DFT-r2SCAN predicts that Cu2ZrTe3 in C2/m has a volume of 25 Å³ per atom.